Computed values

CaMgSi$_{2}$O$_{6}$ (amorphous), reaction Mg-O + NH3 → Mg-NH2 + H-O of one molecule with one Mg-O bond, d(Mg–O) = 1.97 Å, bond selected for a low-lying product, attacked Mg 4-fold coordinated by O, leaving O bonded to 1 Si and 2 Mg, angles 112°, 125° to the bond by r2SCAN+rVV10 (remark: a learned potential made the glass; other bonds change too) -> ΔE$_{ZPE}$ (free gas + empty glass → pre-reactive complex) 0.15 eV
amorphous Si4O5N2, reaction Si-O + HBr → Si-Br + H-O of one molecule with one Si-O bond, at one 1.64 Å bond picked for a low transition state and for a low product, with the attacked Si bonded to 3 O and 1 N, and the leaving O to 2 Si at an angle of 94° to the bond by r2SCAN+rVV10 (remark: a learned potential made the glass) -> ΔE$_{ZPE}$ (free gas + empty glass → pre-reactive complex) 0.05 eV, ΔE$_{ZPE}$ for the reaction (starting from the free gas and the empty glass) 0.15 eV
a-SiC:H with 42 at.% H (modeled as Si$_{40}$C$_{44}$H$_{60}$), reaction Si-C + CH3OH → Si-OCH3 + H-C of one molecule with one Si-C bond, at a representative 1.89 Å Si–C bond, with the attacked Si coordinated by 4 C, and the leaving C by 2 H and 2 Si at 105°, 107° and 115° to that bond by r2SCAN+rVV10 (remark: the glass is a bond-switching model) -> ΔE$_{ZPE}$ (free gas + empty glass → pre-reactive complex) 0.08 eV
amorphous hydrogenated silicon-rich nitride (SiN:H) with 13 atomic percent hydrogen (simulation cell Si$_{52}$N$_{56}$H$_{16}$), reaction Si-H + H2 → Si-H + H2 of one molecule with one Si-H bond, at one 1.5 Å bond picked for a low transition state, with the attacked Si bonded to 1 H, 1 N and 2 Si, and the leaving H to 1 Si by r2SCAN+rVV10 (remark: the glass is a bond-switching model) -> ΔE$_{ZPE}$ (free gas + empty glass → pre-reactive complex) 0.18 eV